{"compound": "tetragonal BaTl2GeTe4(100) surface", "space_group": "#121", "method": "r²SCAN", "surface energy [J/m²]": 0.22}
{"compound": "Ba3SrTi2Re2O12", "space_group": "Pn-3m", "system": "(210) surface", "method": "r²SCAN", "surface energy [J/m²]": 1.53}
{"compound": "trigonal BiIn2BaSb(0001) surface", "space_group": "#164", "method": "r²SCAN+rVV10", "surface energy [J/m²]": 0.68}
{"compound": "trigonal Ge2TcO6(2-1-12) surface", "space_group": "#162", "method": "r²SCAN", "surface energy [J/m²]": 1.76}